First-principles data

HSE06 (partly with r²SCAN force constants) + T-matrix and Boltzmann transport predicts that H<sub>i</sub> in 4H-silicon carbide (P6<sub>3</sub>mc, hexagonal) (4H host, orientation-averaged, 1×10²⁰ defects per cm³ in charge state +1, scattering by free electrons and holes omitted) (remark: the same calculation in r2SCAN missed its lab check on dopants that give free carriers; the defect's scattering is probably a little low; rough, as an atom is too loosely held to be harmonic) has a lattice thermal conductivity at room temperature with defect scattering from force-constant changes only (defect mass neglected) of 241 W/mK.